Calculated properties

1. ordered Ta₀.₅Nb₂.₅S₄ (Pm, #6): DFT-LDA (remark: doubtful: it includes the strain energy of another functional's geometry) ΔH_mix relative to Nb₃S₄ (P63/m) and Ta₃S₄ (P63/m) -2.179 meV/atom